Q: What does r²SCAN+rVV10 with HSE06 band edges give for a zirconium-for-hafnium substitution in hexagonal HfS2 [P6_3/mmc, No. 194] (at the allowed chemical potentials that minimize its formation energy)?
A: The E_f(q = 0, EF = E_VBM) is 0.27 eV.

Q: What does r2SCAN give for the (110) surface of Li2TiF6 [P42/mnm] (ending in F over 2 F)?
A: The surface energy is 0.3 J/m2.

Q: What does r2SCAN give for the (10-14) surface of NaNbS2 [P63/mmc] (ending in S over S, from the bulk band edges)?
A: The electron affinity is 2.6 eV.

Task: estimate the r²SCAN with HSE06 band edges result for Al on Mg's site in Mg3WN4 [Pmn21] (site 4b at 0.25 0.33 0.5) (remark: further charges may be stable).
Answer: (+1/0) charge transition level above the VBM 3.74 eV and (+1/0) charge transition level below the CBM 1.09 eV